| Compound | Space group | System | Theory | Remark | N(E) within ~0.2 eV of E_F [states/eV per atom] |
|---|---|---|---|---|---|
| tetragonal Ta5Mo4Ni | No. 123 | - | hybrid DFT (HSE06) | - | 0.557 |
| tetragonal MgTi4Rh5 | No. 123 | - | optPBE-vdW | - | 1.002 |
| trigonal Nb4V2C3(10-10) slab | No. 157 | 4.6 Å slab | DFT (PBEsol) | - | 0.912 |
| tetragonal CaFeIrP2(100) slab | No. 119 | 7.8 Å slab | DFT (r2SCAN) | - | 0.606 |
| tetragonal BaPt2Zn2(100) slab | No. 139 | 10.8 Å slab | AM05 | doubtful | 0.303 |
| tetragonal Sc4RuCo(100) slab | No. 97 | 9.4 Å slab | DFT (PBEsol) | - | 0.889 |
| tetragonal SrAg4 | No. 139 | - | DFT (PBEsol) | - | 0.374 |
| tetragonal Sr3CaZn2(110) slab | No. 99 | 5.4 Å slab | DFT (r2SCAN) | - | 1.074 |